With SOGGA11, we obtain for Zn_Al (next to 3 As and 1 Sb) in monoclinic In5Al2As4Sb3 [Cm] (1 out of 6) (remark: doubtful: it includes the strain energy of another functional's geometry) a substitution energy of 0.62 eV. Calculations on Cu substituting for Pd (4-fold site) in Sr2Pd3ZnSi4 [C222] (1 in 9) with hybrid DFT (HSE06) yield a substitution energy of 1.21 eV. With hybrid DFT (HSE06), we obtain for Pt_Pd in cubic Cs2PbPdCl6 (cesium lead palladium chloride) [Fm-3m] (1 out of 4) (remark: doubtful: it includes the strain energy of another functional's geometry) a substitution energy of 0.67 eV. With PET-MAD-S 1.6 (machine-learned potential), we obtain for P_N (site 1 of 2) in monoclinic ScHf5N6 (scandium hafnium nitride) [C2/m] (1 out of 18) a substitution energy of 3.16 eV. Calculations on I_Se (site 2 of 2) in monoclinic Cu2CdSnSSe3 [Cm] (1 out of 12) with hybrid DFT (HSE06) (remark: doubtful: it includes the strain energy of another functional's geometry) yield a substitution energy of 1.23 eV. Calculations on Ga_Sc (next to 2 As, 3 Sb and 1 Te) in monoclinic Sc4Sb2AsTe [P2/m] (1 out of 16) with DFT (r2SCAN) yield a substitution energy of 2.96 eV. With hybrid DFT (HSE06), we obtain for Ba_Sr (12-fold site) in monoclinic Sr3Pt4Ge2 (strontium platinum germanide) [C2/m] (1 out of 9) a substitution energy of 0.05 eV. With DFT (PBEsol), we obtain for Ga_In in L12 UIn3 (1 out of 24) a substitution energy of -0.09 eV. Calculations on Zr_Hf in cubic intermetallic HfPdCuGa [F-43m] (1 out of 8) with PET-OMat-S (machine-learned potential) yield a substitution energy of -0.10 eV. Calculations on Ca_Ba (18-fold site) in orthorhombic Ba3Ir4Ge16 (barium iridium germanide) [Fmmm] (1 out of 6) with DFT (PBEsol) yield a substitution energy of 0.78 eV. Calculations on Cd_Zn (4-fold site) in orthorhombic Zn2HfO4 (zinc hafnium oxide) [Imma] (1 out of 8) with MACE-MPA-0 (machine-learned potential) yield a substitution energy of 0.69 eV. Calculations on Hf_Sc (16-fold site) in triclinic Sc3Pt7Si4 (scandium platinum silicide) [P-1] (1 out of 6) with MACE-MPA-0 (machine-learned potential) yield a substitution energy of 0.61 eV. Calculations on Mn substituting for Rh in ScRh2CoB [P4/mmm] (1 in 12) with SevenNet-l3i5 (machine-learned potential) yield a substitution energy of 1.02 eV. Calculations on N_Se (site 4 of 4) in trigonal Zr3S2Se4 [P3m1] (1 out of 16) with PET-OMat-S (machine-learned potential) (remark: doubtful: it includes the strain energy of another functional's geometry) yield a substitution energy of 1.10 eV. With r²SCAN+SOC, we obtain for Sr_Ca in rhombohedral CaCu3S3 (calcium copper sulfide) [R-3] (1 out of 8) (remark: doubtful: it includes the strain energy of another functional's geometry) a substitution energy of 0.12 eV. Calculations on Mg_Cd in orthorhombic cadmium diphosphide (CdP2) [Pna21] (1 out of 8) with MACE-MPA-0 (machine-learned potential) yield a substitution energy of -0.65 eV. Calculations on Br_I (2-fold site) in tetragonal Cs2CaI4 (cesium calcium iodide) [I4/mmm] (1 out of 20) with DFT (PBEsol) yield a substitution energy of -0.38 eV. Calculations on Hf substituting for Ta in ZnTa2O6 [P42/mnm] (1 in 8) with r²SCAN+SOC (remark: doubtful: it includes the strain energy of another functional's geometry) yield a substitution energy of 0.97 eV. With DFT-LDA, we obtain for Au_Pt in cubic RhPtSi (rhodium platinum silicide) [F-43m] (1 out of 8) a substitution energy of 0.96 eV. Calculations on Se substituting for S (next to 1 Mo and 2 W) in a sheet of WMoS2Te2 (1 in 12) with MS-B86bl (remark: doubtful: it includes the strain energy of another functional's geometry) yield a substitution energy of 0.16 eV. Calculations on O_N in cubic Ni3ZnN (nickel zinc nitride) [Pm-3m] (1 out of 8) with DFT (PBEsol) yield a substitution energy of -0.44 eV. With DFT (PBEsol), we obtain for Nb_Ag (site 1 of 2) in orthorhombic silver thiophosphate (Ag3PS4) [Pmn21] (1 out of 12) a substitution energy of 0.33 eV. Calculations on Ga_Pt in tetragonal intermetallic Ru3Pt2 [I4/mmm] (1 out of 10) with r²SCAN+rVV10 (remark: doubtful: it includes the strain energy of another functional's geometry) yield a substitution energy of -0.55 eV. With DFT-LDA, we obtain for Li_Pt in tetragonal K3PtH5 (potassium platinum hydride) [P4/mbm] (1 out of 4) (remark: doubtful: it includes the strain energy of another functional's geometry) a substitution energy of 3.30 eV. Calculations on Ga substituting for Al (12-fold site) in Y2PdCuAl4 [Amm2] (1 in 16) with DFT (PBEsol) yield a substitution energy of -0.13 eV. Calculations on Ga_Al in monoclinic intermetallic Fe3Ni4Al [C2/m] (1 out of 4) with DFT (PBEsol) yield a substitution energy of 0.38 eV. With DFT (r2SCAN), we obtain for Sn_Ge in cubic V7Ge (vanadium germanide) [Pm-3] (1 out of 4) a substitution energy of 1.24 eV. Calculations on S_Te (site 2 of 3) in trigonal VPt3Se5Te3 [P3m1] (1 out of 9) with SevenNet-0 (machine-learned potential) (remark: doubtful: it includes the strain energy of another functional's geometry) yield a substitution energy of -0.01 eV. With optB88-vdW, we obtain for As substituting for Se (3-fold site) in In2ZrSe3 [P21/m] (1 in 12) a substitution energy of 1.35 eV. Calculations on Si_C (site 2 of 3) in triclinic HfTi3Mo4C8 (hafnium titanium molybdenum carbide) [P-1] (1 out of 24) with TM (remark: doubtful: it includes the strain energy of another functional's geometry) yield a substitution energy of 2.85 eV. With hybrid DFT (HSE06), we obtain for Ag substituting for Ru in SrRuIrSi2 [I-4m2] (1 in 5) a substitution energy of 2.13 eV. With DFT (r2SCAN), we obtain for Al substituting for In (next to 3 Co and 3 Cu) in CoCuIn3 [P3m1] (1 in 18) a substitution energy of -0.56 eV.